surface-bound Al(CH3CH(CH2)CH3)Br on the (110) facet of Al3Ta terminated by aluminum atoms / rev-vdW-DF2 (remark: this method missed its lab check) / formation energy taking Al(s), HBr(g), CH4(g) and H2(g) as the reference states 0.26 eV